Calculated properties

Ce₄O₃S₅ [No. 215]; r2SCANh; computed band gap: 1.49 eV